First-principles data

baddeleyite (ZrO2), Sr-Ta pair (Sr(Zr)–Ta(Zr)), charge -2, spin 1/2, about C1 symmetry, nucleus: O with 1 Ta at 2.04 Å and 2 Zr at 2.09 to 2.15 Å, 2.04 Å from the atom with the most spin
functional: r2SCAN on HSE06 geometries
remark: in a test radical the isotropic part was over 25% off the all-electron value
isotropic ¹⁷O hyperfine coupling a: 0.15 MHz
axial ¹⁷O hyperfine coupling b (A∥ = a + 2b): -2.42 MHz